Crystal	Symmetry	System	Method	Result
TaCuAg	P4/nmm	-	PET-OMat-S (machine-learned potential)	elastic constant C11 210.4 GPa; elastic constant C12 108.1 GPa; elastic constant C13 106.5 GPa; elastic constant C33 164.3 GPa; elastic constant C44 48.80 GPa
ordered Sn$_{0.4}$Ge$_{0.3}$Si$_{0.3}$	R3m	-	PBEsol+SOC	theoretical band gap 0.00 eV
MnCoPtNi	Pmmm	-	WC	net magnetic moment 1.42 μB/atom
Cs$_2$KMoBrF$_5$	I4mm	-	hybrid DFT (HSE06)	density 3.910 g/cm³; mean distance to the nearest neighbour 2.376 Å; lattice constant a 6.708 Å; lattice constant c 10.87 Å; mean distance from Br to its nearest neighbour 2.614 Å; mean distance from F to its nearest neighbour 2.059 Å
Pb$_3$SnS$_4$	C2/m	-0.75% (001) biaxial strain	HSE03	theoretical smallest direct gap 0.347 eV
Ti$_3$Te	P6$_3$/mmc	-	DFT (LDA)	formation energy -0.36 eV/atom
Zr$_2$Se	P6$_3$/mmc	-	hybrid DFT (HSE06)	lowest optical phonon at the zone centre (negative if imaginary) 85.75 cm⁻¹
FeAlH$_6$	R-3	-	PBEsol+SOC	density of states within about 0.2 eV of the Fermi level 0.362 states/eV per atom; largest spin moment on one atom 1.068 μB; largest orbital moment on one atom, in size 0.021 μB